First-principles data

When the Rh_Ga defect in wurtzite gallium(III) nitride (#186) (charge -1, spin 3/2, about C3v symmetry, nucleus: Ga with 4 N at 1.93 to 1.95 Å, 6.38 Å from the atom with the most spin, mean of 6 alike) is calculated with DFT-HSE06 (remark: the isotropic part lacks core polarization), the smallest-magnitude principal value of the ⁶⁹Ga hyperfine tensor is 1.88 MHz, the middle principal value of A(⁶⁹Ga) by magnitude is 1.93 MHz and the gallium-69 hyperfine parameter along the principal axis of strongest coupling is 2.36 MHz.
When S_As–V_Ga in zinc-blende gallium(III) arsenide (#216) (charge -1, spin 1/2, about Cs symmetry, nucleus: Ga with 4 As at 2.43 to 2.48 Å, 2.43 Å from the atom with the most spin, mean of 2 alike) is calculated with DFT-HSE06 (remark: rough, as it's sensitive to the k-mesh; the isotropic part lacks core polarization), the smallest-magnitude principal value of the ⁶⁹Ga hyperfine tensor is -30.2 MHz, the middle principal value of A(⁶⁹Ga) by magnitude is -36.1 MHz and the gallium-69 hyperfine parameter along the principal axis of strongest coupling is -37.9 MHz.
When the Nb_Ga defect in monoclinic gallium(III) oxide (charge +1, spin 1/2, on the Ga site with 6 O at a mean 2.00 Å, about Cs symmetry, nucleus: Ga with 6 O at 1.92 to 2.08 Å, 3.12 Å from the atom with the most spin, mean of 2 alike) is calculated with DFT-HSE06 (remark: the isotropic part lacks core polarization), the smallest-magnitude principal value of the ⁶⁹Ga hyperfine tensor is 196 MHz, the middle principal value of A(⁶⁹Ga) by magnitude is 197 MHz and the gallium-69 hyperfine parameter along the principal axis of strongest coupling is 204 MHz.